Computed values

## MnRuZn4 [Immm]
HSE12 results
remark: not the ground state
theoretical band gap: 0.0 eV